Simulation summary

When PtIr₂Zr [P4/mmm] is calculated with r²SCAN, the modulus of elasticity in shear is 164 GPa and the elastic modulus is 411 GPa.